At the r2SCAN+rVV10 level, the reaction SiH4(g) → SiH3* + H* (dissociative adsorption; SiH3 goes to the Ge atom and H to the Sn atom) at the two atoms of one dimer (bare Ge and bare Sn) on Ge(001)-(2×1):H surface, apart from the reacting sites (slab model with a 2.56 nm² lateral cell) shows a Si-Ge distance at the transition state (a bond that the reaction forms) of 2.97 Å, a H-Sn distance at the transition state (a bond that the reaction forms) of 1.85 Å, a Si-H distance at the transition state (a bond that the reaction breaks) of 2.05 Å and a lower bound on the transition state's imaginary frequency of 473 cm-1.
At the r2SCAN+rVV10 level, the reaction SiH2Cl2(g) → SiHCl2* + H* (dissociative adsorption) at the two atoms of one dimer (bare Ge and bare Ge) on otherwise H-covered Si(001)-2×1 (2.36 nm² cell) shows a Si-Ge distance at the transition state (a bond that the reaction forms) of 2.73 Å, a H-Ge distance at the transition state (a bond that the reaction forms) of 1.72 Å, a Si-H distance at the transition state (a bond that the reaction breaks) of 1.66 Å and a lower bound on the transition state's imaginary frequency of 91 cm-1.
According to r2SCAN+rVV10, the reaction Si3H8(g) + H* → SiH3* + Si2H6(g) (exchange with a surface group; the two bonds swap partners) at a surface Ge atom on H-covered Ge(110) (1.36 nm² cell) has a Si-Ge distance at the transition state (a bond that the reaction forms) of 2.97 Å, a Si-H distance at the transition state (a bond that the reaction forms) of 1.86 Å, a Si-Si distance at the transition state (a bond that the reaction breaks) of 2.61 Å, a Ge-H distance at the transition state (a bond that the reaction breaks) of 2.40 Å and a lower bound on the transition state's imaginary frequency of 848 cm-1.
According to r2SCAN+rVV10, the reaction SiH2Cl2(g) → SiHCl2* + H* (dissociative adsorption) at the two atoms of one dimer (bare Ge and bare Ge) on clean Ge0.875Sn0.125(001)-(2×1) at the in-plane lattice constant of Ge (−1.9% strain) (slab model with a 2.56 nm² lateral cell) (remark: one random arrangement of the alloy) has a Si-Ge distance at the transition state (a bond that the reaction forms) of 2.66 Å, a H-Ge distance at the transition state (a bond that the reaction forms) of 1.72 Å, a Si-H distance at the transition state (a bond that the reaction breaks) of 1.69 Å and a lower bound on the transition state's imaginary frequency of 101 cm-1.